According to r2SCAN+rVV10, the reaction O-H* + (O)2Al(OiPr)* → (O)3Al* + iPrOH (later ligand exchange; following O-H* + AlMe2(OiPr) → O-AlMe(OiPr)* + CH4 and then O-H* + O-AlMe(OiPr)* → (O)2Al(OiPr)* + CH4; the grafted Al is bonded to two O and one OH of the surface) on OH-terminated α-Al2O3(0001) with a bridging-OH coverage of 15.3 per nm² (in-plane supercell area 1.37 nm²) has a R(H-O) in the transition-state geometry, new bond of 1.20 Å, a d(O–H) at the TS (bond cleaved) of 1.28 Å, a d(Al–O) at the TS (bond cleaved) of 1.85 Å and a lower bound on the imaginary frequency of the transition state of 1017 1/cm.

At the r2SCAN+rVV10 level, the reaction O-H* + O-Ti(OH)3* → (O)2Ti(OH)2* + H2O (condensation; following O-H* + TiCl4 → O-TiCl3* + HCl and then O-TiCl3* + H2O → O-TiCl2(OH)* + HCl and then O-TiCl2(OH)* + H2O → O-TiCl(OH)2* + HCl and then O-TiCl(OH)2* + H2O → O-Ti(OH)3* + HCl; the grafted Ti is bonded to two O of the surface) on hydroxylated anatase TiO2(001) with 4.7 terminal OH/nm² (in-plane supercell area 1.28 nm²) shows a R(H-O) in the transition-state geometry, new bond of 1.14 Å, a d(O–H) at the TS (bond cleaved) of 1.34 Å, a d(Ti–O) at the TS (bond cleaved) of 1.99 Å and a lower bound on the imaginary frequency of the transition state of 482 1/cm.